HfO2, tetragonal, S.G. P42/nmc, 6.25% of cation sites occupied by Si, film constrained in plane to the (111) net of the polar phase, biaxially strained by -2%, own lowest-energy orientation, alloy modeled by one Hf30Si2O64 SQS by DFT-r2SCAN (remark: not checked against measurements; the tetragonal cell is distorted, and is tetragonal only on average) -> average high-frequency dielectric constant ε∞ 4.56